Within BEEF-vdW on rev-vdW-DF2 geometries, an ordered monolayer of the carboxylic acid C5H10O2 (R-COOH → RCOO* + H*, R = butyl, H* on a surface anion) on bare β-Ga2O3(010) (1.46 molecules per nm², 1 per cell) (remark: this kind of calculation missed its lab check; such changes were mostly too negative) is found to have a change in work function on coating (the step in the vacuum level, with no band bending) of -1.35 eV. Within BEEF-vdW on rev-vdW-DF2 geometries, an ordered monolayer of the thiol C4H10S (R-SH → RS* + ½ H2, R = butyl) on bare Cu(110) surface (surface density 4.46 molecules per nm², 2 in each cell) (remark: this kind of calculation missed its lab check; without the metal adatoms that real thiolates bind; such changes were mostly too negative; a thicker slab binds a little more weakly) is found to have a change in work function on coating of -0.30 eV. An ordered monolayer of the phosphonic acid C4H11O3P (R-PO(OH)2 → RPO3H* + ½ H2, R = butyl) on bare WC(0001), ending in W (surface density 3.42 molecules per nm², 1 in each cell) was studied in BEEF-vdW on rev-vdW-DF2 geometries (remark: this kind of calculation missed its lab check; such changes were mostly too negative), where its change in work function on coating equals -2.48 eV. Within r2SCAN+rVV10 on rev-vdW-DF2 geometries, an ordered monolayer of the thiol C6H5F9S (R-SH → RS* + ½ H2, R = 1H,1H,2H,2H-perfluorohexyl) on bare TiN(100) (2.8 molecules per nm², 1 per cell) (remark: this kind of calculation missed its lab check; such changes were mostly too negative) is found to have a change in work function on coating of 1.59 eV. Within rev-vdW-DF2, an ordered monolayer of the thiol C10H5F17S (R-SH → RS* + H*, R = 1H,1H,2H,2H-perfluorodecyl, H* on a surface anion) on bare AlN(10-10) (2.59 molecules per nm², 2 per cell) (remark: this kind of calculation missed its lab check; such changes were mostly too negative; a packing with broken molecules is lower, so the layer may not last) is found to have a change in work function on coating (the step in the vacuum level, with no band bending) of -0.05 eV. Within BEEF-vdW on rev-vdW-DF2 geometries, an ordered monolayer of the carboxylic acid C19H38O2 (R-COOH → RCOO* + ½ H2, R = octadecyl) on bare Nb(110) (5.21 molecules per nm², 2 per cell) (remark: this kind of calculation missed its lab check; such changes were mostly too negative; a carboxylate has bent over, and binds through its carbon too) is found to have a change in work function on coating of -0.98 eV. An ordered monolayer of the sulfonic acid C12H26O3S (R-SO3H → RSO3* + H*, R = dodecyl, H* on a surface anion) on rutile SnO2, clean (110) surface (surface density 4.66 molecules per nm², 2 in each cell) was studied in optB88-vdW on rev-vdW-DF2 geometries (remark: this kind of calculation missed its lab check; sensitive to the slab's thickness; such changes were mostly too negative; not every molecule is bonded to the surface), where its change in work function on coating (the step in the vacuum level, with no band bending) equals -1.25 eV. An ordered monolayer of the phosphonic acid C12H27O3P (R-PO(OH)2 → RPO3H* + ½ H2, R = dodecyl) on bare tetragonal W2N(001), of the β-Mo2N type (3.64 molecules per nm², 2 per cell) was studied in BEEF-vdW on rev-vdW-DF2 geometries (remark: this kind of calculation missed its lab check; such changes were mostly too negative), where its change in work function on coating equals -1.84 eV. Within rev-vdW-DF2, an ordered monolayer of the phosphonic acid C12H24F3O3P (R-PO(OH)2 → RPO3H* + ½ H2, R = 12,12,12-trifluorododecyl) on bare Pt(111) surface (surface density 3.75 molecules per nm², 1 in each cell) (remark: this kind of calculation missed its lab check; such changes were mostly too negative) is found to have a change in work function on coating of -0.85 eV. An ordered monolayer of the carboxylic acid C3H6O2 (R-COOH → RCOO* + ½ H2, R = ethyl) on bare Ni(111) (5.5 molecules per nm², 2 per cell) was studied in rev-vdW-DF2 (remark: this kind of calculation missed its lab check; such changes were mostly too negative), where its change in work function on coating equals -1.50 eV. Within BEEF-vdW on rev-vdW-DF2 geometries, an ordered monolayer of the phosphonic acid C10H6F17O3P (R-PO(OH)2 → RPO3* + H2, R = 1H,1H,2H,2H-perfluorodecyl) on bare Au(111) surface (surface density 2.75 molecules per nm², 1 in each cell) (remark: this kind of calculation missed its lab check; such changes were mostly too negative; without the herringbone reconstruction) is found to have a change in work function on coating of 2.10 eV. An ordered monolayer of the thiol C12H23F3S (R-SH → RS* + ½ H2, R = 12,12,12-trifluorododecyl) on bare Al(111) (3.63 molecules per nm², 1 per cell) was studied in r2SCAN+rVV10 on rev-vdW-DF2 geometries (remark: this kind of calculation missed its lab check; such changes were mostly too negative; a thicker slab binds a little more weakly), where its change in work function on coating equals 0.14 eV. Within rev-vdW-DF2, an ordered monolayer of the carboxylic acid C5H10O2 (R-COOH → RCOO* + ½ H2, R = butyl) on bare Ir(111) surface (surface density 4.49 molecules per nm², 2 in each cell) (remark: this kind of calculation missed its lab check; such changes were mostly too negative) is found to have a change in work function on coating of -2.13 eV. Within rev-vdW-DF2, an ordered monolayer of the carboxylic acid C5H10O2 (R-COOH → RCOO* + ½ H2, R = butyl) on bare Pd(111) (4.36 molecules per nm², 2 per cell) (remark: this kind of calculation missed its lab check; r2SCAN+rVV10's magnetism here may be an artefact; such changes were mostly too negative) is found to have a change in work function on coating of -1.25 eV. An ordered monolayer of the amine C18H39N (R-NH2 → RNH2*, R = octadecyl) on rutile TiO2, clean (110) surface (surface density 2.61 molecules per nm², 1 in each cell) was studied in rev-vdW-DF2 (remark: this kind of calculation missed its lab check; sensitive to the slab's thickness; such changes were mostly too negative), where its change in work function on coating (the step in the vacuum level, with no band bending) equals -1.84 eV. Within r2SCAN+rVV10 on rev-vdW-DF2 geometries, an ordered monolayer of the phosphonic acid C12H24F3O3P (R-PO(OH)2 → RPO3H* + H*, R = 12,12,12-trifluorododecyl, H* on a surface anion) on uncoated wurtzite-phase ZnO (10-10) (surface density 2.39 molecules per nm², 2 in each cell) (remark: this kind of calculation missed its lab check; such changes were mostly too negative; protons moved, so the layer isn't quite the equation's product) is found to have a change in work function on coating (the step in the vacuum level, with no band bending) of 0.99 eV. An ordered monolayer of the carboxylic acid C12H24O2 (R-COOH → RCOO* + ½ H2, R = undecyl) on bare Rh(111) surface (surface density 4.6 molecules per nm², 2 in each cell) was studied in rev-vdW-DF2 (remark: this kind of calculation missed its lab check; such changes were mostly too negative), where its change in work function on coating equals -1.55 eV. An ordered monolayer of the aminosilane C14H16F17NSi (O-H* + R-SiMe2(NMe2) → O-SiMe2R* + HNMe2, R = 1H,1H,2H,2H-perfluorodecyl) on 4H-SiC(0001), with one OH on each top Si atom (2.04 molecules per nm², 1 per cell) was studied in r2SCAN+rVV10 on rev-vdW-DF2 geometries (remark: this kind of calculation missed its lab check; on the hexagonally stacked one of this polytype's two terraces; such changes were mostly too negative; the uncoated slab has two close forms, which differ in work function; the reference surface relaxed to a lower form), where its change in work function on coating (the step in the vacuum level, with no band bending) equals 0.27 eV. Within BEEF-vdW on rev-vdW-DF2 geometries, an ordered monolayer of the carboxylic acid C8H8O2 (R-COOH → RCOO* + ½ H2, R = benzyl) on bare RuAl(110) (3.99 molecules per nm², 2 per cell) (remark: this kind of calculation missed its lab check; r2SCAN+rVV10's magnetism here may be an artefact; such changes were mostly too negative) is found to have a change in work function on coating of -1.05 eV. An ordered monolayer of the phosphonic acid C8H19O3P (R-PO(OH)2 → RPO3H* + H*, R = octyl, H* on a surface anion) on bare hexagonal La2O3(0001) (surface density 2.99 molecules per nm², 2 in each cell) was studied in optB88-vdW on rev-vdW-DF2 geometries (remark: this kind of calculation missed its lab check; such changes were mostly too negative; protons moved, so the layer isn't quite the equation's product; includes a rearrangement of the surface), where its change in work function on coating (the step in the vacuum level, with no band bending) equals -0.43 eV. Within rev-vdW-DF2, an ordered monolayer of the amine C6H7N (R-NH2 → RNH2*, R = phenyl) on bare ZrN(100) (3.18 molecules per nm², 1 per cell) (remark: this kind of calculation missed its lab check; such changes were mostly too negative) is found to have a change in work function on coating of -0.54 eV. An ordered monolayer of the alcohol C12H26O (R-OH → RO* + H*, R = dodecyl, H* on a surface anion) on bare MgO(100) (4.55 molecules per nm², 2 per cell) was studied in r2SCAN+rVV10 on rev-vdW-DF2 geometries (remark: this kind of calculation missed its lab check; such changes were mostly too negative; protons moved, so the layer isn't quite the equation's product), where its change in work function on coating (the step in the vacuum level, with no band bending) equals 0.10 eV. An ordered monolayer of the thiol C11H22S (R-SH → RS* + ½ H2, R = undec-10-enyl) on pristine NiAl(110) (surface density 3.46 molecules per nm², 2 in each cell) was studied in BEEF-vdW on rev-vdW-DF2 geometries (remark: this kind of calculation missed its lab check; such changes were mostly too negative), where its change in work function on coating equals -0.69 eV. Within rev-vdW-DF2, an ordered monolayer of the carboxylic acid C11H5F17O2 (R-COOH → RCOO* + ½ H2, R = 1H,1H,2H,2H-perfluorodecyl) on bare Co(0001) (2.72 molecules per nm², 1 per cell) (remark: this kind of calculation missed its lab check; such changes were mostly too negative) is found to have a change in work function on coating of 0.27 eV. An ordered monolayer of the phosphonic acid C11H23O3P (R-PO(OH)2 → RPO3H* + ½ H2, R = undec-10-enyl) on bare W(110) surface (surface density 4.04 molecules per nm², 2 in each cell) was studied in r2SCAN+rVV10 on rev-vdW-DF2 geometries (remark: this kind of calculation missed its lab check; such changes were mostly too negative), where its change in work function on coating equals -2.74 eV. Within r2SCAN+rVV10 on rev-vdW-DF2 geometries, an ordered monolayer of the phosphonic acid C12H27O3P (R-PO(OH)2 → RPO3* + H2, R = dodecyl) on bare Ag(111) surface (surface density 3.97 molecules per nm², 2 in each cell) (remark: this kind of calculation missed its lab check; such changes were mostly too negative) is found to have a change in work function on coating of 0.74 eV. Within optB88-vdW on rev-vdW-DF2 geometries, an ordered monolayer of the amine C10H6F17N (R-NH2 → RNH2*, R = 1H,1H,2H,2H-perfluorodecyl) on bare Ta(110) (3.72 molecules per nm², 2 per cell) (remark: this kind of calculation missed its lab check; such changes were mostly too negative; noisy by about 0.05 eV) is found to have a change in work function on coating of -1.24 eV. Within BEEF-vdW on rev-vdW-DF2 geometries, an ordered monolayer of the thiol C12H26S (R-SH → RS* + ½ H2, R = dodecyl) on theta-TaN(0001) terminated by Ta (surface density 3.84 molecules per nm², 2 in each cell) (remark: this kind of calculation missed its lab check; such changes were mostly too negative) is found to have a change in work function on coating of -1.80 eV. An ordered monolayer of the phosphonic acid C18H39O3P (R-PO(OH)2 → RPO3H* + H*, R = octadecyl, H* on a surface anion) on rutile GeO2, clean (110) surface (surface density 4.2 molecules per nm², 3 in each cell) was studied in optB88-vdW on rev-vdW-DF2 geometries (remark: this kind of calculation missed its lab check; sensitive to the slab's thickness; such changes were mostly too negative; not every molecule is bonded to the surface; protons moved, so the layer isn't quite the equation's product), where its change in work function on coating (the step in the vacuum level, with no band bending) equals -2.70 eV. Within r2SCAN+rVV10 on rev-vdW-DF2 geometries, an ordered monolayer of the carboxylic acid C7H5F9O2 (R-COOH → RCOO* + ½ H2, R = 1H,1H,2H,2H-perfluorohexyl) on bare Ru(0001) surface (surface density 2.65 molecules per nm², 1 in each cell) (remark: this kind of calculation missed its lab check; such changes were mostly too negative) is found to have a change in work function on coating of -0.80 eV. An ordered monolayer of the thiol C8H18S (R-SH → RS* + H*, R = octyl, H* on a surface anion) on pristine RuO2(110) (surface density 2.55 molecules per nm², 1 in each cell) was studied in r2SCAN+rVV10 on rev-vdW-DF2 geometries (remark: this kind of calculation missed its lab check; r2SCAN+rVV10's magnetism here may be an artefact; such changes were mostly too negative; without spin, though the layer may be magnetic), where its change in work function on coating equals -0.77 eV.